Simulation summary

Crystal; Space group; Case; Theory; Remark; Result; experiment
2H-SiC; P63mc; -1.5% biaxial strain in the (11-20) plane; DFT (PBEsol); -; calculated smallest direct gap 3.716 eV; unstrained SiC (3C, F-43m): smallest direct gap 5.8 eV (X5v-X1c critical point transition, assigned with band calculation, reflectivity)
TiTa2C3; No. 71; -; PBEsol+DMFT; -; "largest lasting moment of a d shell in the paramagnet 0.046 μB; largest instantaneous moment of a d shell 1.507 μB; mass enhancement of the quasiparticles 1.033"; -
ZnSiAs2; R3m; +2% biaxial strain in the (11-20) plane, other dimensions held; r2SCAN meta-GGA; -; "mean distance to the nearest neighbour 2.378 Å; shortest distance from Si to its first shell of neighbours 2.306 Å; longest distance from Si to its first shell of neighbours 2.532 Å"; -
TiPtS2Se2; No. 156; uniaxial [1-100] strain of -3%; HSE06+D3(BJ); -; volume 19.0 Å³/atom; -
TaZnAl2; No. 119; in the unit cell of WZnAl2; r2SCAN meta-GGA; -; resistivity at 300 K 11.7 μΩ cm; -
InAl3PAs3; No. 25; at 8 GPa; evGW@r²SCAN; -; calculated smallest direct gap 2.115 eV; -
Cs2NaRhF6; No. 225; -; r²SCAN-L; -; volume 16.5 Å³/atom; -
LaRu2P2; No. 139; -; HSE06 hybrid DFT; -; volume 17.3 Å³/atom; -
CaRhPtO6; No. 149; -; PET-OMat-S (machine-learned potential); -; volume 13.2 Å³/atom; -
Mn2N; No. 58; -; PET-OMat-S (machine-learned potential); -; volume 9.8 Å³/atom; -
Ga7P3As2Sb2; No. 160; -; PET-OMat-S (machine-learned potential); without LO-TO splitting; highest zone-center phonon 347 cm-1; -
MgCd2Zn4O7; No. 8; +0.5% (001) biaxial strain; PBE0; -; "calculated smallest direct gap 3.163 eV; energy relative to the unstrained cell 0.392 meV/atom; mean in-plane stress, positive in tension 1.167 GPa"; -
CuCNSe; No. 160; -; PET-OMat-S+D3(BJ) (machine-learned potential); -; formation energy 0.29 eV/atom; -
In2GaB6; R-3m; -; r2SCAN meta-GGA; -; volume 11.0 Å³/atom; -
Cu2BiAlOSe3; No. 1; -; DFT (PBEsol); doubtful: it relaxed to a cell whose proportions differ from the given one's by over 8%; electron effective mass 0.30 m_e; -
FrScTe2; P63/mmc; -; PET-MAD-S 1.6 (machine-learned potential); -; bulk modulus 30 GPa; -